First-principles data

According to SCAN, monoclinic ordered Cd0.25Hg0.75Se0.25Te0.75 in No. 8 (remark: doubtful: it includes the strain energy of another functional's geometry) has an energy relative to the composition-weighted average of Cd4SeTe3 and Hg4SeTe3 in their Cm forms of -8.632 meV per atom.